Calculated properties

Compound; Space group; Theory; Result
C6H18Cl2N2O4; P1, No. 1; r2SCAN+rVV10; "average Bader charge of C 0.47 e; average Bader charge of H 0.33 e; average Bader charge of O -1.22 e; average Bader charge of N -1.14 e; average Bader charge of Cl -0.75 e"
Ag3CrO6; Cmc2_1, No. 36; DFT-HSE06; calculated bandgap E_g for a single spin orientation 1.99 eV
NbNiB2; Pnma, No. 62; DFT-r2SCAN; "small-sphere absorption in water over the 400–700 nm range 12 μm²/μm³; small-sphere absorption in water over the 700–1350 nm range 5.1 μm²/μm³"
Ca2GeTe4; Pnma; r2SCAN+rVV10; calculated energy band gap 1.1 eV
Y2ScPt7P3; I-4m2, No. 119; DFT-r2SCAN; "number of electrons in occupied 4d states per Y atom 2.1; occupied Y 4d band center relative to the Fermi level -3.68 eV; number of electrons in occupied 3d states per Sc atom 1.8; occupied Sc 3d band center relative to the Fermi level -3.58 eV; number of electrons in occupied 5d states per Pt atom 8.9; occupied Pt 5d band center relative to the Fermi level -4.19 eV"
Cr6RuSi; Pm-3, No. 200; DFT-r2SCAN; electronic density of states at the Fermi level N(E_F) 0.20 per eV per atom
Ti6N; P-31m, No. 162; DFT-r2SCAN; E_f -0.6 eV per atom
C20H28Cl2CoN8O12; P-1, No. 2; r2SCAN+rVV10; "mean atoms-in-molecules (AIM) basin volume for Co 9.3 Å^3; mean atoms-in-molecules (AIM) basin volume for C 9.7 Å^3; mean atoms-in-molecules (AIM) basin volume for O 16.6 Å^3; mean atoms-in-molecules (AIM) basin volume for N 11.9 Å^3; mean atoms-in-molecules (AIM) basin volume for H 5.5 Å^3; mean atoms-in-molecules (AIM) basin volume for Cl 5.4 Å^3"
Mn3O2(BO3); Pbam, No. 55; DFT-HSE06; calculated energy band gap 1.8 eV
ordered CsRb0.5K0.5TeO3; P-3m1, No. 164; DFT-HSE06; "calculated lowest direct bandgap 4.81 eV; calculated E_g^SOC 4.67 eV; calculated min. direct gap (incl. SOC) 4.81 eV"
MnGeO3; C2/c; r2SCAN+U; "average Bader charge of Mn 1.58 e; average Bader charge of Ge 2.45 e; average Bader charge of O -1.34 e"
NaZnInCl4; P2_1/m, No. 11; r2SCAN+rVV10 shifted to the HSE06 gap; "energy at which direct absorption first reaches 1 per micrometre 4.66 eV; calculated absorption onset relative to the band gap 0.26 eV; energy at which direct absorption first reaches 10 per micrometre 4.74 eV; direct absorption coefficient at 589 nm 0.00 per μm; ideal solar conversion efficiency of a 0.5 micron thick PV cell without phonon-assisted absorption 0.0 %"
CsLaSiSe4; P2_1, No. 4; r2SCAN+rVV10 shifted to the HSE06 gap; "refractive index (589 nm, 31° from c) 2.35; n_b(589 nm) 2.43; 589 nm refractive index along an indicatrix axis inclined at 11° to a 2.47"
Pr2B5; C2/c, No. 15; DFT-r2SCAN; elastic constant C46 -37.0 GPa
Mg3Ni4Sn2; P-3m1, No. 164; DFT-r2SCAN; mean interband ε″ (800–2500 nm) 19
NbRh3In2; P4/mmm, No. 123; DFT-r2SCAN; "imaginary part of the interband dielectric function at 0.5 eV 43; imaginary part of the interband dielectric function at 0.75 eV 36; imaginary part of the interband dielectric function at 1 eV 36; imaginary part of the interband dielectric function at 1.25 eV 33; imaginary part of the interband dielectric function at 1.5 eV 25; imaginary part of the interband dielectric function at 2 eV 23"
Ag4GaTe5; I4/m, No. 87; r2SCAN+rVV10; "spectral width of the hyperbolic regime 0.00 eV; mean interband ε″ (800–2500 nm) 30"
InHfSbO6; P-31c, No. 163; DFT-r2SCAN; "average Bader charge of In 2.06 e; average Bader charge of Hf 2.72 e; average Bader charge of Sb 3.06 e; average Bader charge of O -1.31 e"
C11H10O3N2S; Cm, No. 8; r2SCAN+rVV10; energy spacing of the two uppermost valence bands 0.28 eV
FeNi3Al4; P4/mmm, No. 123; DFT-r2SCAN; "unscreened Drude plasma energy 4.61 eV; ħω of the lowest plasmon 18.48 eV; localized surface plasmon resonance quality factor −ε_1/ε_2 at 633 nm 0.27; solar absorptance of an opaque sample 40 %; daylight transmittance of a 10 nm film 38 %; mean interband ε″ (800–2500 nm) 32"
La5Ge2Te2; Cmce, No. 64; r2SCAN+rVV10; "average Bader charge of La 1.31 e; average Bader charge of Ge -1.81 e; average Bader charge of Te -1.45 e"
Sc2MgRh3; P4/mmm; DFT-r2SCAN; "reflectance at 450 nm 36 %; reflectance at 550 nm 50 %; reflectance at 633 nm 59 %; reflectance at 650 nm 60 %"
LaIrAuGa2; P4/nmm; DFT-r2SCAN; "mean atoms-in-molecules (AIM) basin volume for La 21.4 Å^3; mean atoms-in-molecules (AIM) basin volume for Ir 25.4 Å^3; mean atoms-in-molecules (AIM) basin volume for Au 23.7 Å^3; mean atoms-in-molecules (AIM) basin volume for Ga 14.6 Å^3"
Cs2AtBr7; I4/mmm, No. 139; r2SCAN+rVV10; E_f -0.9 eV per atom